Calculated properties

Task: estimate the PBE+D3(BJ) result for SnMgO2 (tin magnesium oxide) (No. 11).
Answer: mean electron effective mass 0.66 electron masses

Task: estimate the GLLB-SC result for Na2SrSnO4 (sodium strontium tin oxide) (No. 187) (-1.6% [0001] uniaxial strain).
Answer: mean electron effective mass 0.62 electron masses

Q: What does DFT-LDA give for Sr2HfZrO6 (I4/m) (-0.5% biaxial strain in the (001) plane)?
A: The mean electron effective mass is 0.65 electron masses.

Task: estimate the PBE+D3(BJ) result for MoSSe3W (No. 31) ((010) in-plane biaxial strain of +1%).
Answer: mean electron effective mass 0.69 electron masses

Task: estimate the DFT (PBEsol) result for HfZrO4 (I41/a) (-1.2% uniaxial strain along [001]).
Answer: mean electron effective mass 0.77 electron masses

Task: estimate the r2SCAN meta-GGA result for AlAs2Ga2P (No. 119) (remark: doubtful).
Answer: mean electron effective mass 0.33 electron masses

Task: estimate the DFT (PBE) result for Sc3GaO6 (scandium gallium oxide) (No. 146) (at 4 GPa).
Answer: mean electron effective mass 1.89 electron masses

Task: estimate the DFT (PBE) result for Ta3NbO10 (Pm) (-3.6% biaxial strain in the (001) plane, other dimensions held).
Answer: mean electron effective mass 0.69 electron masses

Task: estimate the DFT (PBEsol) result for La3ScAl2O9 (P4/mmm).
Answer: mean electron effective mass 0.57 electron masses

Task: estimate the DFT (PBEsol) result for SnHfSi2O8 (P3m1).
Answer: mean electron effective mass 1.08 electron masses

Q: What does DFT (PBEsol) give for Sc4InN5 (scandium indium nitride) (No. 87)?
A: The mean electron effective mass is 0.56 electron masses.

Task: estimate the DFT (PBEsol) result for Si2CO6 (C222) (at 5 GPa).
Answer: mean electron effective mass 0.55 electron masses

Q: What does DFT (PBE) give for ScAgSe2 (scandium silver selenide) (No. 160)?
A: The mean electron effective mass is 0.68 electron masses.

Q: What does r2SCAN meta-GGA give for Na4FeO3 (sodium iron oxide) (No. 9)?
A: The mean electron effective mass is 0.48 electron masses.

Task: estimate the DFT (PBE) result for Ga6AlInP8 (Pm) (+0.8% uniaxial strain along [010]).
Answer: mean electron effective mass 0.12 electron masses

Q: What does rSCAN give for GaBP2 (P3m1)?
A: The mean electron effective mass is 0.32 electron masses.